## ZrNb2N [P4/nmm], (101) slab, 9.4 Å thick layer
HSE06 results
DOS within ~0.2 eV of EF: 0.610 states/eV per atom

## Cs2OsO2Cl4 [I4/mmm], (100) slab, 14.4 Å thick layer
HISS results
theoretical band gap: 4.01 eV

## Ti4C2GeSn [P-6m2], In_Sn, substitution level 1/4
PBEsol results
DOS within ~0.4 eV of EF: 0.416 states/eV per atom

## U2AsN2 [P-3m1], (11-20) slab, 7.6 Å thick layer
TM results
E_vac − EF: 3.03 eV

## Cu5Al4 [I4/mmm], (110) slab, 5.6 Å thick layer
r2SCAN results
remark: doubtful
DOS within ~0.2 eV of EF: 0.337 states/eV per atom

## NbMoRuC [P-6m2], (11-20) slab, 7.5 Å thick layer
HSE06 results
remark: doubtful: it includes the strain energy of another functional's geometry
surface energy per unit area: 2.77 J m⁻²

## In2GaAlTe4 [I-42m], (100) slab, 12.4 Å thick layer
HISS results
theoretical band gap: 0.68 eV

## HfZrN [P3m1], O_N, substitution level 1/9
PBEsol results
energy of substitution: -1.48 eV

## Nb2V2C3 [R3m], N substituting for C (site 1 of 3), 1 in 12
HISS results
DOS within ~0.4 eV of EF: 0.310 states/eV per atom

## YAuSi [P63mc], (11-20) slab, 6.4 Å thick layer
r2SCAN+D3(BJ)-ATM+SOC results
E_vac − EF: 4.26 eV

## Zr5Ti3N8 [Cmm2], Mo_Zr (site 1 of 4), substitution level 1/10
HSE06 results
DOS within ~0.4 eV of EF: 0.285 states/eV per atom

## TaNb2WS8 [Pmm2], P_S (next to 1 Nb and 2 Ta), substitution level 1/16
rev-vdW-DF2 results
DOS within ~0.4 eV of EF: 0.550 states/eV per atom

## AgBiSF2 [Cmcm], (100) slab, 5.7 Å thick layer
r2SCAN results
E_vac − E_CBM: 3.77 eV

## RhCu6Ag2 [Imm2]
r2SCAN+SOC results
remark: doubtful: it includes the strain energy of another functional's geometry
enthalpy of mixing ΔH_mix from the I4/mmm end members RhCu8 and RhAg8: 75.73 meV per atom

## alpha-NiMoO4, Pd_Ni (site 2 of 2), substitution level 1/4
r2SCAN results
energy of substitution: 2.63 eV

## Ba2MgP2 [Cmc21], (100) slab, 6.6 Å thick layer
HISS results
ionization energy: 3.53 eV

## Sc2HfPd3Ge3 [Amm2], (010) slab, 11.6 Å thick layer
HSE06 results
theoretical band gap: 0.00 eV

## Sc10Sb3As3 [P-62m], neutral Sb interstitial, 32-atom cell, from the pure elements
LDA results
remark: doubtful: it includes the strain energy of another functional's geometry
defect formation enthalpy ΔHf: -2.30 eV

## Sc3HfCo4 [Pmmm], V_Sc^× (8-fold site), periodic cell with 32 atoms
PBEsol results
DOS within ~0.4 eV of EF: 0.628 states/eV per atom
net spin magnetisation per cell: 0.000 μ_B
maximum local spin moment: 0.000 μ_B

## MgCd2O3 [Cmc21], (100) slab, 10.5 Å thick layer
LDA results
ionization energy: 6.17 eV

## Sn4BiTe5 [I4/m], (110) surface, 21.1 Å film
LDA results
remark: doubtful
DOS within ~0.2 eV of EF: 0.446 states/eV per atom

## MgZn2Te3 [Cc], (010) surface, 6.6 Å film
r2SCAN results
E_vac − E_CBM: 3.28 eV

## Hf6C3N2O [C2/m], (100) slab, 6.8 Å thick layer
HSE06 results
theoretical band gap: 0.00 eV

## Fe5Ni6Cu [Cmmm], (010) slab, 10.5 Å thick layer
PBEsol results
mean nearest-neighbor separation: 2.447 Å
film thickness (nucleus to nucleus): 8.833 Å
minimum distance between any two atoms: 2.423 Å

## FeCo4Ni8 [C2/m], (001) slab, 10.1 Å thick layer
HISS results
remark: doubtful: the cells may be in different spin or electronic states, so their differences needn't come from the stated change
total magnetic moment per atom: 1.40 Bohr magnetons per atom

## Mn3Co2Ge3 [P63/mcm]
PBEsol results
V/N: 12.4 Å3/atom

## MgCd3Hg4Te8 [Pm], Pb_Hg (site 1 of 4), substitution level 1/8
PBEsol results
energy of substitution: 0.36 eV

## Mg2HgZn2Se5 [I-4m2], (100) slab, 4.1 Å thick layer
HSE06 results
E_vac − E_CBM: 3.43 eV

## Ba3SrPt3 [R-3], V_Ba^×, 28-atom simulation cell, with respect to the elemental phases
PET-MAD-S 1.6 (machine-learned potential) results
defect formation enthalpy ΔHf: 2.47 eV

## ScMnRh6 [Pmmm], V_Sc^×, periodic cell with 32 atoms
r2SCAN+rVV10 results
DOS within ~0.4 eV of EF: 1.056 states/eV per atom
net spin magnetisation per cell: 0.001 μ_B
maximum local spin moment: 3.873 μ_B

## VMo [Pm-3m], Nb substituting for V, 1 in 16
TM results
energy of substitution: 0.23 eV

## Sr2SnO4 [P42/ncm], Gd_Sr, substitution level 1/8
r2SCAN results
remark: doubtful
net spin magnetisation per cell: 7.005 μ_B
maximum local spin moment: 6.750 μ_B